First-principles data

With r2SCAN+rVV10, we obtain for a single Ru adatom on 3% biaxially tensile-strained Mo(110) a distance to the closest Mo atom at the transition state for the easiest surface hop of 2.32 angstrom, a transition-state height above the clean surface's topmost atom, for the lowest-barrier hop of 1.76 angstrom, a Bader charge at the saddle point of the lowest-barrier hop of -0.58 e and a size of the adatom's Hirshfeld spin moment at the activated state of the easiest hop of 0.34 μB.